An O atom (bonded to 2 Ga and 1 Zn at 1.82 to 1.96 Å) in reduced-density amorphous InGaZnO4 (ρ = 5.24 g cm⁻³) (quenched structure 4, no defects) was studied in DFT (r2SCAN) (remark: such values missed their lab check; a learned potential made the glass), where its ¹⁷O C_Q equals 4.27 MHz and its η_Q equals 0.56.
Within transition-state theory on r²SCAN+rVV10, the reaction Hf(OtBu)4 → C16H35HfO4* + H* (by C-H scission; Hf(OtBu)4 = tetrakis(tert-butoxo)hafnium) at a full inhibitor layer of ethanol (bound by EtOH → C2H5O* + ½ H2; 6.7 per nm²), less one molecule per cell, on W (110), bare (1.48 nm² supercell, gas pressure 10 Pa) (remark: not checked against measurements; an unconfirmed saddle; the inhibitors move aside, over an unknown barrier; the reference layer relaxed to a lower form; with estimated vibrations) is found to have an Arrhenius E_a of the reaction from the adsorbed state at 250 °C of 1.77 eV, a log10 of the prefactor of the reaction from the adsorbed state in s⁻¹ at 250 °C of 9.7, a decadic logarithm of the rate coefficient in s⁻¹ for reaction out of the adsorbed state at 250 °C of -7.3, a log10 of the reverse rate constant in s⁻¹ at 250 °C of 5.8 and a lg of the reactive collision probability at the surface at 250 °C of -20.2.
Within DFT (r2SCAN), an In atom (bonded to 6 O; 3.60 Å from the defect) at an O vacancy holding one H (charge +1; as H on metal; the missing O was bonded to 3 In and 1 Zn; nearest metals In at 2.0 Å, Zn at 2.5 Å, In at 2.6 Å, In at 2.8 Å and In at 3.0 Å) in amorphous In-Zn-O with In:Zn = 5:1 (remark: not checked against measurements; a learned potential made the glass; without the cell's charged background, about 0.2 eV higher per unit of positive charge; with the core hole its sign may differ) is found to have an In 1s binding energy shift in the initial-state approximation, relative to the In mean in the pristine film of 0.51 eV and a change in the atom's initial-state In 1s binding energy on introducing the defect of 0.22 eV.
Cl-substituted NiSi2(111) (Si-terminated, one Si → Cl, site depth 3.0 Å) was studied in r²SCAN+rVV10 on rescaled rev-vdW-DF2 geometries (remark: the same calculation in rev-vdW-DF2 missed its lab check on pure metals), where its formation energy of substitutional Cl on the Si site relative to HCl(g) − 1/2 H2(g) and Si(s) equals 3.38 eV and its E_seg (vs. equivalent site 4.6 Å deep, negative when this site is preferred) equals -0.11 eV.
oxygen interstitial close to the amorphous HfO2/amorphous In3GaZn2O8 interface (in amorphous HfO2, 5.9 Å away from interface 1, relaxed coordination 2 × Hf + 1 × O in charge state +2 and 3 × Hf in charge state -2) was studied in TASK (remark: one site in one model; includes a wider rearrangement of the stack; the defect moves or rebonds away from this site; not converged with the cell's size; the same calculation in HSE06 missed its lab check), where its effective electron correlation energy, U_eff, of the defect in charge state +1 equals -3.68 eV and its effective electron correlation energy, U_eff, of the defect in charge state -1 equals -0.78 eV.
A neutral In atom on Ga's site in bare GaN(10-10) with an in-plane strain of +3.0% (cell cross-section 1.40 nm² parallel to the surface) was studied in rev-vdW-DF2//r²SCAN+rVV10 (remark: r2SCAN+rVV10 missed its lab check), where its ΔE_seg(L6→L1, the top layer), negative for favourable segregation equals -0.19 eV, its segregation energy from the sixth atomic layer to the second atomic layer, negative if favourable equals 0.01 eV, its E(layer 3) − E(layer 6) equals -0.14 eV and its E_seg(6→4), negative = favourable equals -0.01 eV.
Within r²SCAN+rVV10, a Mo atom (in Cl2H2MoO2; bonded to 2 O and 2 Cl, and to O of the surface) of the adsorbed product of the step O-MoCl3(OH)* + H2O → O-MoCl2(OH)2* + HCl (earlier: MoCl5 binds at O-H and loses Cl as HCl, then H2O replaces the grafted group's Cl with OH, releasing HCl) on (101) surface of α-cristobalite SiO2 with a single-silanol density of 4.9 nm⁻² (coverage 0.61 × 10¹⁴ cm⁻²) (remark: the product may have lower forms) is found to have a length of the shortest molybdenum–oxygen bond of 1.86 angstrom, a largest bonded Mo–O distance of 1.88 angstrom, a length of the shortest molybdenum–chlorine bond of 2.27 angstrom, a largest bonded Mo–Cl distance of 2.43 angstrom, a molybdenum–oxygen bond distance to the surface of 1.81 angstrom and a z coordinate relative to the highest non-hydrogen atom of the slab without adsorbate of 1.3 angstrom.
inverse perovskite Ba3PbO (r2SCAN-relaxed structure) was studied in DFT (r2SCAN) (remark: without dispersion, so weakly bound layers or chains may lie too far apart; its Fermi surface is small, so slight doping could change this greatly; it has a gap, or nearly one, in some functional, so may be no metal), where its G/A (ballistic) across (001) equals 0.00835 ×10¹⁵ S/m², its G/A (ballistic) across (110) equals 0.00777 ×10¹⁵ S/m² and its G/A (ballistic) across (111) equals 0.00792 ×10¹⁵ S/m².
Within harmonic transition-state theory on rev-vdW-DF2, SiCl3CH2CHCH2* → SiCl2CH2CHCH2* + Cl* on Ni/Si-terminated NiSi(111) (remark: this method missed its lab check on barriers) is found to have a decadic logarithm of the forward rate coefficient in s⁻¹ at 200 °C of 4.3, a decadic logarithm of the forward rate coefficient in s⁻¹ at 300 °C of 5.7, a decadic logarithm of the forward rate coefficient in s⁻¹ at 400 °C of 6.7, a lg(k_rev/s⁻¹) at 300 °C, site-normalised, unit coverages of -4.8 and a log10 γ at 300 °C, γ = reaction probability per gas-surface collision of 0.0.
beta1-Ni3Si (r2SCAN-relaxed structure) was studied in hybrid DFT (HSE06), where its G/A (ballistic) across (001) equals 0.221 ×10¹⁵ S/m², its G/A (ballistic) across (110) equals 0.233 ×10¹⁵ S/m² and its G/A (ballistic) across (111) equals 0.233 ×10¹⁵ S/m².
Within DFT (r2SCAN), an O atom (neighbours Zn at 1.99 Å (which has 4 O), In at 2.16 Å (6 O), In at 2.19 Å (5 O), Ga at 2.21 Å (5 O); 3.92 Å from the defect) at an O vacancy holding one H (charge 0; as H on metal; the missing O was bonded to 3 In and 1 Zn; nearest metals In at 1.8 Å, Zn at 2.1 Å, In at 2.2 Å, In at 2.4 Å and Ga at 3.3 Å) in amorphous In-Ga-Zn-O (In:Ga:Zn = 2:1:1) (remark: not checked against measurements; a learned potential made the glass; it may ionize in a larger cell; this form is never the stable one in HSE06) is found to have an oxygen-17 isotropic hyperfine coupling (HFC) of -77.0 MHz, a principal ¹⁷O hyperfine coupling constant of smallest magnitude of -61.0 MHz, a ¹⁷O hyperfine coupling A_yy (intermediate-magnitude principal value) of -61.0 MHz and a principal ¹⁷O hyperfine coupling constant of largest magnitude of -108 MHz.
Within scalar-relativistic PBE0, a free pair of neutral iron and krypton atoms (lowest state found, impact parameter b = 0, vs. E_cm) (remark: not checked against measurements) is found to have a distance of closest approach at 1000 eV of 0.572 angstrom and a distance of closest approach at 3000 eV of 0.3963 angstrom.
Within r²SCAN+rVV10//rev-vdW-DF2, SiH2Cl* dissociation to SiHCl* + H* on Ni-terminated δ-Ni2Si(100) (cell axes ordered b < a < c) (remark: the same calculation in rev-vdW-DF2 missed its lab check; the top lies below the separated reactants or products) is found to have a forward activation barrier from the adsorbed reactant of 0.34 eV.
gaseous POBr2 (name: dibromooxophosphorus) was studied in binary-encounter-Bethe (BEB) theory on Hartree-Fock orbitals with an ωB97M-V threshold (remark: not checked against measurements), where its total electron ionization (EI) cross-section maximum equals 11.1 Å² and its electron energy at the peak of the ionisation cross section equals 72 eV.
SiHF2(a) → SiHF(a) + F(a) on the Si-terminated (10-12) face of TaSi2 was studied in harmonic transition-state theory on r²SCAN+rVV10//rev-vdW-DF2 (remark: the same calculation in rev-vdW-DF2 missed its lab check on barriers; the surface itself rearranges), where its decadic logarithm of the forward rate coefficient in s⁻¹ at 200 °C equals 9.6, its decadic logarithm of the forward rate coefficient in s⁻¹ at 300 °C equals 10.1, its decadic logarithm of the forward rate coefficient in s⁻¹ at 400 °C equals 10.5 and its lg(k_rev/s⁻¹) at 300 °C, site-normalised, unit coverages equals 10.2.
the gas-phase dissociation SbH2(NMe2) → SbH2 + NMe2 was studied in CCSD(T)//ωB97X-D3(BJ) (remark: not checked against measurements), where its bond dissociation energy (BDE) at 0 K equals 2.07 eV.